Computed values

At the RPBE//r2SCAN+rVV10 level, the etch step (*O)2Si(CH3)2 + HF(g) + NH3(g) → (*O)2SiF(CH3) + CH4(g) + NH3(g) (HF replacing CH3, with NH3 as the proton's relay) on a-SiO₂ with a surface Si-CH₃ concentration of 4.1 × 10¹⁴ cm⁻² (at the Si that starts bonded to O at 1.64, O at 1.65, C at 1.84 and C at 1.85 Å, whose 1.84 Å bond breaks, 1.45 nm² cell) (remark: not checked against measurements; one patch of a glass that a learned potential made; one site of one small amorphous model) shows a co-adsorption energy of both molecules before reaction (negative if bound) of -0.49 eV.
At the HSE06-D3(BJ)//r2SCAN+rVV10 level, the reaction N-W(NtBu)2(NMe2)* + NH3 + NH3 → N-W(NtBu)2(NH2)* + HNMe2 + NH3 (co-reactant's ligand exchange; following N-H* + W(NtBu)2(NMe2)2 → N-W(NtBu)2(NMe2)* + HNMe2; the grafted W is bonded to one NH of the surface) on β-Si3N4(0001) with 6.0 NH2 and 6.0 NH per nm² (1.50 nm² cell) (remark: not checked against measurements) shows a co-adsorption energy of both molecules before reaction (negative if bound) of -0.75 eV, a reaction energy (from the separated reactants to the separated products) of 0.36 eV, a reaction energy (from the separated reactants to the separated products, at the best site found) of 0.24 eV, a reaction energy (from the separated reactants to the adsorbed products, before desorption) of 0.43 eV and a desorption energy of both gaseous products of -0.07 eV.